DFT results

Formula	Space group	Case	Theory	DOS within ~0.4 eV of EF [states/eV per atom]
CaIn₂	P6₃/mmc, #194	Ga(In), 25% Ga doping, -2.4% biaxial strain in the (0001) plane	r2SCAN+D3(BJ)	0.138
GeSi₅C₅Sn	P3m1, #156	-	PBEsol	0.121